First-principles data

Within r²SCAN+rVV10, the reaction Al* + 3 F* + NH3(g) → Al vacancy + AlF3(NH3)(g) at a top Al atom (originally bonded to 3 O and 3 F) on fluorinated α-Al2O3(0001) with 15.3×10¹⁴ F/cm² (lateral cell area of 1.37 nm²) (remark: not checked against measurements) is found to have an overall ΔE per removed atom of 2.98 eV.

Within HSE06-D3(BJ)//r²SCAN+rVV10, the etch reaction ZrF4(s) + NH3(g) → ZrF4(NH3)(g) of ZrF4 (bulk) in C2/c (remark: only r2SCAN+rVV10 has a lab check's verdict) is found to have an overall ΔE per removed atom of 1.29 eV.

Within HSE06-D3(BJ)//r²SCAN+rVV10, the reaction Y* + 3 F* + 3 SiH4(g) → Y vacancy + YH3(g) + 3 SiH3F(g) at a top Y atom (originally bonded to 8 F) on YF3(010) (lateral cell area of 1.66 nm²) (remark: r2SCAN+rVV10 missed its lab check on which materials etch) is found to have an overall ΔE per removed atom of 9.93 eV.

The reaction Zn* + 2 HCl(g) + THF(g) → Zn vacancy holding 2 H + ZnCl2(THF)(g) at a top Zn atom (originally bonded to 3 O) on adsorbate-free wurtzite ZnO(10-10) (lateral cell area of 1.34 nm²) was studied in ωB97M-V//r²SCAN+rVV10 (remark: not checked against measurements), where its overall ΔE per removed atom equals -2.06 eV.

Within r²SCAN+rVV10, the etch reaction InF3(s) + 3 H2(g) → InH3(g) + 3 HF(g) of InF3 (bulk) in R-3c is found to have an overall ΔE per removed atom of 4.99 eV.

The reaction Al* + 3 F* + 3 Hacac(g) → Al vacancy + Al(acac)3(g) + 3 HF(g) at a top Al atom (originally bonded to 5 F) on α-AlF3(11-20) (1.39 nm² cell) was studied in rev-vdW-DF2//r²SCAN+rVV10 (remark: r2SCAN+rVV10 missed its lab check on which materials etch), where its overall ΔE per removed atom equals 2.62 eV.

Within RPBE//r²SCAN+rVV10, the reaction Zn* + 2 F* + 2 Si(CH3)3(OCH3)(g) → Zn vacancy + Zn(OCH3)2(g) + 2 SiF(CH3)3(g) at a top Zn atom (originally bonded to 5 F) on ZnF2(110) (lateral cell area of 1.65 nm²) (remark: r2SCAN+rVV10 missed its lab check on which materials etch) is found to have an overall ΔE per removed atom of 1.43 eV.

The reaction Zr* + 4 F* + 3 HCOOH(g) → Zr vacancy + ZrF(HCOO)3(g) + 3 HF(g) at a top Zr atom (originally bonded to 6 F) on β-ZrF4(100) (1.54 nm² cell) was studied in r²SCAN+rVV10 (remark: this method missed its lab check on which materials etch), where its overall ΔE per removed atom equals 3.94 eV.

Within RPBE//r²SCAN+rVV10, the etch reaction ZnCl2(s) + CH4(g) → ZnCl(CH3)(g) + HCl(g) of ZnCl2 (bulk) in Pna21 (remark: only r2SCAN+rVV10 has a lab check's verdict) is found to have an overall ΔE per removed atom of 1.71 eV.

Within ωB97M-V//r²SCAN+rVV10, the etch reaction SnF4(s) + NH3(g) → SnF4(NH3)(g) of SnF4 (bulk) in I4/mmm (remark: only r2SCAN+rVV10 has a lab check's verdict) is found to have an overall ΔE per removed atom of 0.67 eV.

The reaction Cu* + 2 Htfac(g) → Cu(tfac)2(g) + H2(g) (tfac = trifluoroacetylacetonate) at the added Cu atom (originally bonded to 3 Cu) on Cu(111) with a single adatom (lateral cell area of 1.37 nm²) was studied in rev-vdW-DF2//r²SCAN+rVV10 (remark: not checked against measurements), where its overall ΔE per removed atom equals 0.38 eV.

Within ωB97M-V//r²SCAN+rVV10, the reaction Zr* + 4 F* + CH4(g) → Zr vacancy + ZrF3(CH3)(g) + HF(g) at a top Zr atom (originally bonded to already come out onto the surface, 6.4 Å from its site, and has 6 F) on fluorinated monoclinic ZrO2(-111) surface at a F coverage of 18.0 nm⁻² (reconstructed surface, 1.33 nm² cell) (remark: r2SCAN+rVV10 missed its lab check on which materials etch; the surface has many rebuilt forms, and lower ones may exist; the surface is metastable, as it has a lower form) is found to have an overall ΔE per removed atom of 4.86 eV.

Within r²SCAN+rVV10, the reaction Co* + 2 Cl* + 2 CH4(g) → Co vacancy + Co(CH3)2(g) + 2 HCl(g) at a top Co atom (originally bonded to 5 Cl) on CoCl2(10-14) (lateral cell area of 1.49 nm²) (remark: this method missed its lab check on which materials etch) is found to have an overall ΔE per removed atom of 6.85 eV.

Within r²SCAN+rVV10, the etch reaction NiCl2(s) + CF3COOH(g) → NiCl(CF3COO)(g) + HCl(g) of bulk NiCl2 in R-3m is found to have an overall ΔE per removed atom of 2.87 eV.

Within ωB97M-V//r²SCAN+rVV10, the reaction In* + 3 F* + HNMe2(g) → In vacancy + InF2(NMe2)(g) + HF(g) at a top In atom (originally bonded to 3 O and 3 F) on surface-fluorinated bixbyite In2O3(111) (F coverage: 3.4 atoms/nm²) (lateral cell area of 1.78 nm²) (remark: r2SCAN+rVV10 missed its lab check on which materials etch) is found to have an overall ΔE per removed atom of 7.05 eV.

The reaction Hf* + 4 F* + 2 Hacnac(g) → Hf vacancy + HfF2(acnac)2(g) + 2 HF(g) (acnac = 4-iminopent-2-en-2-olate) at a top Hf atom (originally bonded to already come out onto the surface, 6.3 Å from its site, and has 6 F) on fluorinated monoclinic HfO2(-111), with 18.3 F per nm² (in a rebuilt form of the surface, 1.31 nm² cell) was studied in HSE06-D3(BJ)//r²SCAN+rVV10 (remark: r2SCAN+rVV10 missed its lab check on which materials etch; the surface has many rebuilt forms, and lower ones may exist; the surface is metastable, as it has a lower form), where its overall ΔE per removed atom equals 2.38 eV.

The reaction Sn* + 4 F* + 2 SiCl4(g) → Sn vacancy + SnF2Cl2(g) + 2 SiFCl3(g) at a top Sn atom (originally bonded to 5 O and 1 F) on fluorinated rutile SnO2(110), with 9.3 F per nm² (1.29 nm² cell) was studied in rev-vdW-DF2//r²SCAN+rVV10 (remark: r2SCAN+rVV10 missed its lab check on which materials etch; sensitive to the slab's thickness), where its overall ΔE per removed atom equals 2.94 eV.

Within r²SCAN+rVV10, the reaction Hf* + 4 F* + 2 Hhfac(g) → Hf vacancy + HfF2(hfac)2(g) + 2 HF(g) at a top Hf atom (originally bonded to 6 F) on non-crystalline HfOF2 (lateral cell area of 1.39 nm²) (remark: this method missed its lab check on which materials etch; one site of one small amorphous model) is found to have an overall ΔE per removed atom of 2.42 eV.

Within HSE06-D3(BJ)//r²SCAN+rVV10, the reaction Ga* + 3 F* + 2 CH3COOH(g) → Ga vacancy + GaF(CH3COO)2(g) + 2 HF(g) at a top Ga atom (originally bonded to 3 F and 2 O) on fluorinated β-Ga2O3 (010) surface with an F coverage of 11.6 nm⁻² (lateral cell area of 1.37 nm²) (remark: r2SCAN+rVV10 missed its lab check on which materials etch; the surface is metastable, as it has a lower form) is found to have an overall ΔE per removed atom of 3.65 eV.

The reaction Zr* + 4 F* + 2 HCOOH(g) → Zr vacancy + ZrF2(HCOO)2(g) + 2 HF(g) at a top Zr atom (originally bonded to already come out onto the surface, 6.4 Å from its site, and has 6 F) on fluorinated monoclinic ZrO2(-111), with 18.0 F per nm² (in a rebuilt form of the surface, 1.33 nm² cell) was studied in rev-vdW-DF2//r²SCAN+rVV10 (remark: r2SCAN+rVV10 missed its lab check on which materials etch; the surface has many rebuilt forms, and lower ones may exist; the surface is metastable, as it has a lower form), where its overall ΔE per removed atom equals 2.54 eV.

Within r²SCAN+rVV10, the reaction Hf* + 4 F* + pyridine(g) → Hf vacancy + HfF4(py)(g) (py = pyridine) at a top Hf atom (originally bonded to 6 F) on HfF4(100) (lateral cell area of 1.52 nm²) (remark: not checked against measurements) is found to have an overall ΔE per removed atom of 2.45 eV.

The etch reaction TiO2(s) + 4 Hhfac(g) → Ti(hfac)4(g) + 2 H2O(g) of TiO2 (bulk) in I41/amd was studied in HSE06-D3(BJ)//r²SCAN+rVV10 (remark: only r2SCAN+rVV10 has a lab check's verdict), where its overall ΔE per removed atom equals 0.63 eV.

The reaction Mg* + 2 F* + SiI4(g) → Mg vacancy + MgFI(g) + SiFI3(g) at a top Mg atom (originally bonded to 5 F) on MgF2(110) (lateral cell area of 1.58 nm²) was studied in RPBE//r²SCAN+rVV10 (remark: r2SCAN+rVV10 missed its lab check on which materials etch), where its overall ΔE per removed atom equals 3.64 eV.

The etch reaction BaF2(s) + CH4(g) → BaF(CH3)(g) + HF(g) of BaF2 (bulk) in Fm-3m was studied in rev-vdW-DF2//r²SCAN+rVV10 (remark: only r2SCAN+rVV10 has a lab check's verdict), where its overall ΔE per removed atom equals 6.53 eV.

Within ωB97M-V//r²SCAN+rVV10, the etch reaction LaCl3(s) + 2 Hhfac(g) → LaCl(hfac)2(g) + 2 HCl(g) of LaCl3 (bulk) in P63/m (remark: only r2SCAN+rVV10 has a lab check's verdict) is found to have an overall ΔE per removed atom of 2.62 eV.

The etch reaction MnCl2(s) + 2 Hhfac(g) → Mn(hfac)2(g) + 2 HCl(g) of MnCl2 (bulk) in R-3m was studied in RPBE//r²SCAN+rVV10 (remark: only r2SCAN+rVV10 has a lab check's verdict), where its overall ΔE per removed atom equals 0.82 eV.

Within ωB97M-V//r²SCAN+rVV10, the reaction Li* + F* + CH4(g) → Li vacancy + Li(CH3)(g) + HF(g) at a top Li atom (originally bonded to 5 F) on LiF(100) (lateral cell area of 1.18 nm²) (remark: r2SCAN+rVV10 missed its lab check on which materials etch) is found to have an overall ΔE per removed atom of 6.65 eV.

The reaction La* + 3 F* + 2 H(Me2amd)(g) → La vacancy + LaF(Me2amd)2(g) + 2 HF(g) (Me2amd = N,N'-dimethylacetamidinate) at a top La atom (originally bonded to 9 F) on LaF3(0001) (lateral cell area of 1.33 nm²) was studied in HSE06-D3(BJ)//r²SCAN+rVV10 (remark: r2SCAN+rVV10 missed its lab check on which materials etch), where its overall ΔE per removed atom equals 6.70 eV.

The etch reaction Ir(s) + 2 HCl(g) + PMe3(g) → IrCl2(PMe3)(g) + H2(g) of bulk Ir in Fm-3m was studied in RPBE//r²SCAN+rVV10 (remark: only r2SCAN+rVV10 has a lab check's verdict), where its overall ΔE per removed atom equals 0.64 eV.